First-principles data

At the PBE0@PBE level, trigonal GeBiSb3Te7 [P3m1, trigonal] (+0.5% biaxial strain parallel to (0001)) (remark: doubtful: the step to a band edge, which was taken from another method's bands, may not hold here) shows a calculated E_g (direct) of 0.767 eV.
At the PBE+D3(BJ) level, trigonal SnMoS2Se2 [P3m1, trigonal] shows a density ρ of 5.826 g/cm³, an average nearest-neighbor distance of 2.554 angstrom, an a-axis length of 3.430 angstrom, a c of 12.22 angstrom and a Sn-site bond length averaged over the 6 nearest neighbours of 2.631 angstrom.